Simulation summary

formula & space group & case & functional & result \\
\hline
Ac₂O₂Te & I4/mmm, tetragonal & (103) surface & r2SCAN+rVV10 & VBM depth below vacuum 3.65 eV \\
KNbSe₂ & P6₃/mmc, hexagonal & - & G0W0 from r2SCAN, with spin-orbit coupling where it matters, averaged at 300 K, over all directions & mean effective mass of conduction electrons from one-shot GW 0.68 m₀ \\